Within WC, orthorhombic Co3 Cu2 Ni3 (Pmm2) ((100)-plane biaxial strain: +2%) is found to have a calculated band gap Eg of 0.0 eV.
Within r²SCAN+rVV10, tetragonal Cd1 O2 Sn1 (P4/nmm) is found to have an electron effective mass m* of 0.45 m_e.
rhombohedral B2 N1 P1 (R3m) was studied in PBE, where its D_calc equals 3.118 g cm⁻³, its average nearest-neighbour interatomic distance equals 1.694 Å, its unit cell dimension a equals 2.914 Å and its unit-cell parameter c equals 14.47 Å.
orthorhombic Os1 P2 (Pnnm) (in the OsAs2 lattice) was studied in HSE06, where its calculated band gap Eg equals 1.2 eV. When unstrained Os1 P2 (C18, Pnnm) is measured, the band gap is 1.2 eV.